DFT results

Within r²SCAN, Ca2MgPd13Si2 in No. 160 is found to have a volume per atom of 17 Å³/atom. Within GGA-PBEsol, ScWMn2 in No. 225 is found to have a heat of formation of 0.0 eV atom⁻¹. The (201) surface of ScNiAl in Pnma (no spin) was studied in r²SCAN, where its work function equals 3.8 eV. Within r²SCAN, Ir2ZrAl in No. 123 is found to have a magnetic moment of 0.0 μ_B/atom.